Simulation summary

When a Ga atom (neighbours O at 1.83, 1.85, 1.88 and 1.93 Å; nearest metal Zn at 2.92 Å; 3.78 Å from the defect) at an O vacancy (charge +1; the missing O was bonded to 3 Ga; nearest metals Ga at 1.6 Å, Ga at 2.1 Å, Ga at 2.2 Å, Ga at 3.1 Å and Zn at 3.3 Å) in amorphous GaZnO_x (Ga/Zn = 2/1) is calculated with r²SCAN (remark: not checked against measurements; a learned potential made the glass; this method's Ga and In couplings were 30 to 70% too small in two measured radicals; the isotropic part lacks core polarization; this form is never the stable one in HSE06), the Ga-69 isotropic HFCC is 48.5 MHz, the ⁶⁹Ga principal hyperfine coupling (smallest in magnitude) is 45.4 MHz, the intermediate-magnitude principal value of the ⁶⁹Ga hyperfine tensor is 45.6 MHz and the ⁶⁹Ga HFC tensor principal value of greatest magnitude is 54.6 MHz.
We ran r²SCAN on a Ga atom (neighbours O at 1.85, 1.85, 1.85 and 1.90 Å; nearest metal In at 2.95 Å; 2.27 Å from the defect) at an O vacancy with one H 3.9 Å away (charge 0; as H on metal; the missing O was bonded to 1 In and 2 Ga; the metals nearest to the vacant site are Ga at 1.8 Å, In at 1.8 Å, Ga at 2.3 Å, In at 3.3 Å and Ga at 3.5 Å) in amorphous In-Ga oxide (In:Ga = 1:5) (remark: not checked against measurements; a learned potential made the glass; this method's Ga and In couplings were 30 to 70% too small in two measured radicals; the isotropic part lacks core polarization; this form is never the stable one in HSE06) and found that its Ga-69 isotropic HFCC is -27.3 MHz, its ⁶⁹Ga principal hyperfine coupling (smallest in magnitude) is -23.1 MHz, its intermediate-magnitude principal value of the ⁶⁹Ga hyperfine tensor is -29.1 MHz and its ⁶⁹Ga HFC tensor principal value of greatest magnitude is -29.7 MHz.
We ran r²SCAN on a Ga atom (neighbours O at 1.85, 1.88, 1.98 and 2.16 Å; H at 1.62 Å; nearest metal Ga at 2.83 Å; 1.62 Å from the defect) at an O vacancy holding one H (charge 0; as H on metal; the missing O was bonded to 3 Ga and 1 Zn; nearest metals Ga at 1.6 Å, Ga at 1.9 Å, Ga at 2.0 Å, Zn at 2.6 Å and Ga at 3.5 Å) in amorphous GaZnO_x (Ga/Zn = 5/1) (remark: not checked against measurements; a learned potential made the glass; this method's Ga and In couplings were 30 to 70% too small in two measured radicals; the isotropic part lacks core polarization; this form is never the stable one in HSE06) and found that its Ga-69 isotropic HFCC is 438 MHz, its ⁶⁹Ga principal hyperfine coupling (smallest in magnitude) is 417 MHz, its intermediate-magnitude principal value of the ⁶⁹Ga hyperfine tensor is 418 MHz and its ⁶⁹Ga HFC tensor principal value of greatest magnitude is 479 MHz.
When the metal with the most spin at an O vacancy holding one H (charge 0; with one electron trapped on metals) in amorphous InGaZnO4 (cooled at 270 K/ps) is calculated with HSE06 on r²SCAN geometries (remark: not checked against measurements; a learned potential made the glass; this method's Ga and In couplings were 30 to 70% too small in two measured radicals; the isotropic part lacks core polarization; such forms are almost never the stable ones; most sites may ionize in a larger cell), the isotropic ⁶⁹Ga hyperfine coupling, mean over 5 sites where that is Ga is 1959 MHz, the minimum Fermi contact coupling A_iso of ⁶⁹Ga over the 5 sites where that is Ga is 1123 MHz, the maximum isotropic ⁶⁹Ga HFC over 5 sites where that is Ga is 4215 MHz and the ⁶⁹Ga isotropic hyperfine constant a_iso, 1σ over 5 sites where that metal is Ga is 1277 MHz.
When a Ga atom (neighbours O at 1.82, 1.83, 1.85 and 1.85 Å; nearest metal Zn at 2.74 Å; 4.88 Å from the defect) at an O vacancy holding one H (charge 0; as H on metal; the missing O was bonded to 2 Ga and 1 Zn; nearest metals Zn at 1.6 Å, Ga at 1.9 Å, Ga at 2.1 Å, Zn at 3.1 Å and Zn at 3.5 Å) in amorphous Ga-Zn oxide (Ga:Zn = 1:2) is calculated with r²SCAN (remark: not checked against measurements; a learned potential made the glass; this method's Ga and In couplings were 30 to 70% too small in two measured radicals; the isotropic part lacks core polarization; this form is never the stable one in HSE06), the Ga-69 isotropic HFCC is 52.5 MHz, the ⁶⁹Ga principal hyperfine coupling (smallest in magnitude) is 48.4 MHz, the intermediate-magnitude principal value of the ⁶⁹Ga hyperfine tensor is 48.8 MHz and the ⁶⁹Ga HFC tensor principal value of greatest magnitude is 60.4 MHz.
When a Ga atom (neighbours O at 1.88, 1.91 and 1.91 Å; nearest metal Ga at 3.00 Å; 3.88 Å from the defect) with the most spin in its sphere at an O vacancy holding one H (charge 0; as H on metal; the missing O was bonded to 3 Ga; nearest metals Ga at 1.9 Å, Ga at 2.1 Å, Ga at 2.1 Å, Ga at 3.1 Å and Ga at 3.6 Å) in amorphous Ga₂O₃ is calculated with HSE06 on r²SCAN geometries (remark: not checked against measurements; a learned potential made the glass; this method's Ga and In couplings were 30 to 70% too small in two measured radicals; the isotropic part lacks core polarization; this form is never the stable one in HSE06), the Ga-69 isotropic HFCC is 4485 MHz, the ⁶⁹Ga principal hyperfine coupling (smallest in magnitude) is 4423 MHz, the intermediate-magnitude principal value of the ⁶⁹Ga hyperfine tensor is 4426 MHz and the ⁶⁹Ga HFC tensor principal value of greatest magnitude is 4606 MHz.
We ran r²SCAN on a Ga atom (neighbours O at 1.81, 1.89 and 1.90 Å; H at 1.61 Å; nearest metal In at 3.02 Å; 1.61 Å from the defect) at an O vacancy holding one H (charge 0; as H on metal; the missing O was bonded to 2 In and 2 Ga; nearest metals In at 1.8 Å, Ga at 2.1 Å, In at 2.5 Å, Ga at 2.9 Å and In at 3.0 Å) in amorphous In-Ga oxide (In:Ga = 2:1) (remark: not checked against measurements; a learned potential made the glass; it may ionize in a larger cell; this method's Ga and In couplings were 30 to 70% too small in two measured radicals; the isotropic part lacks core polarization; this form is never the stable one in HSE06) and found that its Ga-69 isotropic HFCC is 326 MHz, its ⁶⁹Ga principal hyperfine coupling (smallest in magnitude) is 306 MHz, its intermediate-magnitude principal value of the ⁶⁹Ga hyperfine tensor is 308 MHz and its ⁶⁹Ga HFC tensor principal value of greatest magnitude is 365 MHz.